Calculated properties

With DFT-r2SCAN, we obtain for TaV3C [C2/m] a crystal density of 8.88 g cm⁻³, a formation energy ΔE_cp relative to the most competing phases of 115 meV per atom, an E_coh per atom of 6.21 eV/atom and a N(E_F) of 0.73 per eV per atom. With r2SCAN+rVV10, we obtain for Ba3CuAu2 [Pnma] a crystal density of 7.41 g cm⁻³, a formation energy ΔE_cp relative to the most competing phases of 26 meV per atom, an E_coh per atom of 3.57 eV/atom and a N(E_F) of 0.69 per eV per atom. With r2SCAN+rVV10, we obtain for Na3MoN3 [Cc] a crystal density of 3.30 g cm⁻³, a formation energy ΔE_cp relative to the most competing phases of -58 meV per atom and an E_coh per atom of 3.96 eV/atom. Calculations on Sb2Se2S [R-3m] with vdW-DF3-opt2 yield a crystal density of 5.55 g cm⁻³ and a formation energy ΔE_cp relative to the most competing phases of -2 meV per atom. Calculations on Ba2NdBiO6 [C2/m] with DFT-r2SCAN yield a crystal density of 7.19 g cm⁻³ and a formation energy ΔE_cp relative to the most competing phases of -70 meV per atom. With r2SCAN+rVV10, we obtain for RaTiO3 [R3m] a crystal density of 7.83 g cm⁻³, a formation energy ΔE_cp relative to the most competing phases of -34 meV per atom and an E_coh per atom of 6.40 eV/atom. Calculations on NdScSn [I4/mmm] with DFT-r2SCAN yield a crystal density of 6.02 g cm⁻³, a formation energy ΔE_cp relative to the most competing phases of -63 meV per atom and a N(E_F) of 0.51 per eV per atom. Calculations on Ni2ZnGa [Fm-3m] with DFT-r2SCAN yield a crystal density of 8.94 g cm⁻³, a formation energy ΔE_cp relative to the most competing phases of 3 meV per atom, an E_coh per atom of 3.74 eV/atom and a N(E_F) of 0.50 per eV per atom. With DFT-r2SCAN, we obtain for LaMg3Ag2 [P6/mmm] a crystal density of 5.11 g cm⁻³, a formation energy ΔE_cp relative to the most competing phases of 0 meV per atom, an E_coh per atom of 2.70 eV/atom and a N(E_F) of 0.66 per eV per atom. Calculations on strontium cyanate (SrC2O2N2) [R3c] with DFT-r2SCAN yield a crystal density of 3.32 g cm⁻³, a formation energy ΔE_cp relative to the most competing phases of -4 meV per atom and an E_coh per atom of 5.98 eV/atom. With DFT-r2SCAN, we obtain for Hg13Cd2 [R-3m] a crystal density of 11.60 g cm⁻³, an E_coh per atom of 0.51 eV/atom and a N(E_F) of 0.34 per eV per atom. With r2SCAN+rVV10, we obtain for Li2TcF6 [P42/mnm] a crystal density of 3.89 g cm⁻³, a formation energy ΔE_cp relative to the most competing phases of 6 meV per atom and an E_coh per atom of 4.55 eV/atom. With DFT-r2SCAN, we obtain for β-GaAlO3 a crystal density of 4.89 g cm⁻³, a formation energy ΔE_cp relative to the most competing phases of 2 meV per atom and an E_coh per atom of 5.69 eV/atom. Calculations on CaTlBi2 [P4/mmm] with r2SCAN+rVV10 yield a crystal density of 9.24 g cm⁻³, a formation energy ΔE_cp relative to the most competing phases of 26 meV per atom, an E_coh per atom of 2.88 eV/atom and a N(E_F) of 0.36 per eV per atom. With DFT-r2SCAN, we obtain for copper vanadium selenide (Cu3VSe4) [P-43m] a crystal density of 5.32 g cm⁻³, a formation energy ΔE_cp relative to the most competing phases of -124 meV per atom and an E_coh per atom of 3.88 eV/atom. Calculations on LaAsO3 [P21/m] with r2SCAN+rVV10 yield a crystal density of 6.21 g cm⁻³, a formation energy ΔE_cp relative to the most competing phases of -52 meV per atom and an E_coh per atom of 5.89 eV/atom. With DFT-r2SCAN, we obtain for Hf4CoAg [F-43m] a crystal density of 12.68 g cm⁻³, a formation energy ΔE_cp relative to the most competing phases of 65 meV per atom, an E_coh per atom of 5.63 eV/atom and a N(E_F) of 0.79 per eV per atom. Calculations on YBi3O6 [Ia-3] with DFT-r2SCAN yield a crystal density of 8.17 g cm⁻³, a formation energy ΔE_cp relative to the most competing phases of 101 meV per atom and an E_coh per atom of 4.65 eV/atom. With r2SCAN+rVV10, we obtain for K6HgS4 [P63mc] a crystal density of 2.87 g cm⁻³, a formation energy ΔE_cp relative to the most competing phases of -29 meV per atom and an E_coh per atom of 2.87 eV/atom. With DFT-r2SCAN, we obtain for CdGaPS [R3m] a crystal density of 4.53 g cm⁻³, a formation energy ΔE_cp relative to the most competing phases of 39 meV per atom and an E_coh per atom of 3.19 eV/atom. Calculations on TiSi2O6 [C2/c] with DFT-r2SCAN yield a crystal density of 3.17 g cm⁻³, a formation energy ΔE_cp relative to the most competing phases of 24 meV per atom and an E_coh per atom of 6.55 eV/atom. With r2SCAN+rVV10, we obtain for Ba3SiI2 [Fddd] a crystal density of 4.43 g cm⁻³, a formation energy ΔE_cp relative to the most competing phases of -25 meV per atom and an E_coh per atom of 3.74 eV/atom. Calculations on Y24Cu7CrO48 [P-1] with r2SCANh yield a crystal density of 5.50 g cm⁻³ and a formation energy ΔE_cp relative to the most competing phases of 55 meV per atom. With DFT-r2SCAN, we obtain for zinc-blende ZnO a crystal density of 5.73 g cm⁻³ and an E_coh per atom of 3.78 eV/atom. In the lab, ZnO (P63mc) shows a cohesive energy of 174 kcal/mol (four-coordinate structure). In the lab, ZnO (zincite, P63mc) shows a density of 5.61 g/cm³.